First-principles data

Within scalar-relativistic LDA, the B–K pair (neutral atoms, isolated) (lowest-energy state found, separate α and β spatial orbitals) (remark: unlike r2SCAN's) is found to have a number of excess majority-spin electrons at a distance of 0.1 Å of 2 and a number of excess majority-spin electrons at a distance of 0.2 Å of 0.00. Within scalar-relativistic MP2, the Ge–Lu pair (neutral atoms, isolated) (lowest-energy state found, separate α and β spatial orbitals) (remark: unlike r2SCAN's) is found to have a number of excess majority-spin electrons at a distance of 2.2 Å of 3. the Mo–Tl pair (neutral atoms, isolated) (lowest-energy state found, separate α and β spatial orbitals) was studied in scalar-relativistic r2SCAN, where its number of excess majority-spin electrons at a distance of 0.4 Å equals 3, its number of excess majority-spin electrons at a distance of 0.45 Å equals 5, its number of excess majority-spin electrons at a distance of 0.5 Å equals 1, its number of excess majority-spin electrons at a distance of 0.6 Å equals 1, its number of excess majority-spin electrons at a distance of 0.7 Å equals 1 and its number of excess majority-spin electrons at a distance of 0.8 Å equals 1. the N–Mg pair (neutral atoms, isolated) (lowest-energy state found, separate α and β spatial orbitals) was studied in scalar-relativistic Hartree-Fock (remark: unlike r2SCAN's), where its number of excess majority-spin electrons at a distance of 1.8 Å equals 3. the Zn–Ir pair (neutral atoms, isolated) (lowest-energy state found, separate α and β spatial orbitals) was studied in scalar-relativistic ωB97M-V (remark: unlike r2SCAN's), where its number of excess majority-spin electrons at a distance of 2 Å equals 1. Within scalar-relativistic Hartree-Fock, an isolated pair of neutral F and Na atoms (lowest electronic state found, spin-unrestricted) (remark: unlike r2SCAN's) is found to have a number of excess majority-spin electrons at a distance of 0.125 Å of 2, a number of excess majority-spin electrons at a distance of 0.35 Å of 4, a number of excess majority-spin electrons at a distance of 0.4 Å of 2, a number of excess majority-spin electrons at a distance of 0.45 Å of 2 and a number of excess majority-spin electrons at a distance of 0.5 Å of 2. the Ge–Ru pair (neutral atoms, isolated) (lowest-energy state found, separate α and β spatial orbitals) was studied in scalar-relativistic PBE0 (remark: unlike r2SCAN's), where its number of excess majority-spin electrons at a distance of 0.3 Å equals 2, its number of excess majority-spin electrons at a distance of 0.5 Å equals 0.00 and its number of excess majority-spin electrons at a distance of 1.5 Å equals 0.00. Within scalar-relativistic r2SCAN, an isolated pair of neutral Kr and Au atoms (lowest electronic state found, spin-unrestricted) is found to have a number of excess majority-spin electrons at a distance of 0.35 Å of 5, a number of excess majority-spin electrons at a distance of 0.4 Å of 3, a number of excess majority-spin electrons at a distance of 0.45 Å of 1, a number of excess majority-spin electrons at a distance of 0.5 Å of 1, a number of excess majority-spin electrons at a distance of 0.6 Å of 1 and a number of excess majority-spin electrons at a distance of 0.7 Å of 1.